First-principles data

* α-quartz O2Si (P3_221, trigonal), O(i)–As(Si) complex, charge 0, spin 1/2, about C1 symmetry, nucleus: O with 1 As at 1.72 Å, part of the defect and with the most spin: DFT-HSE06 ¹⁷O A_iso -32.9 MHz, anisotropic part b of the ¹⁷O hyperfine interaction (A∥ = a_iso + 2b) -129 MHz, ¹⁷O quadrupole coupling constant 11.6 MHz, EFG asymmetry parameter η 0.85, integrated spin magnetization in the atom's Voronoi volume 0.829 electrons, s-orbital spin population in the atom's PAW sphere 0.010 electrons
* monoclinic HfO2, C(i) center, charge -1, spin 1/2, about C1 symmetry, nucleus: O with 4 Hf at 2.12 to 2.32 Å, 2.64 Å from the atom with the most spin: r2SCAN on HSE06 geometries (remark: this charge is never the stable one; in a test radical the isotropic part was over 25% off the all-electron value) ¹⁷O A_iso -6.09 MHz, anisotropic part b of the ¹⁷O hyperfine interaction (A∥ = a_iso + 2b) -2.88 MHz
* corundum (Al2O3), Hf(Al) center, charge 0, spin 1/2, about C3 symmetry, nucleus: O with 3 Al at 1.84 to 2.00 Å and 1 Hf at 2.17 Å, 2.17 Å from the atom with the most spin, mean of 3 alike: r2SCAN on HSE06 geometries (remark: in a test radical the isotropic part was over 25% off the all-electron value) ¹⁷O A_iso -17.9 MHz, anisotropic part b of the ¹⁷O hyperfine interaction (A∥ = a_iso + 2b) -2.63 MHz
* HfZrO4 (Pc), interstitial O, polar orthorhombic phase, Hf and Zr in alternate (001) planes, charge -1, spin 1/2, about C1 symmetry, nucleus: O with 1 O at 2.00 Å, 2 Zr at 2.07 to 2.09 Å and 1 Hf at 2.33 Å, part of the defect, 2.0 Å from the atom with the most spin: DD-PBE0 on HSE06 geometries (remark: this charge is never the stable one) ¹⁷O A_iso -80.3 MHz, anisotropic part b of the ¹⁷O hyperfine interaction (A∥ = a_iso + 2b) -61.9 MHz, ¹⁷O quadrupole coupling constant -6.28 MHz, integrated spin magnetization in the atom's Voronoi volume 0.379 electrons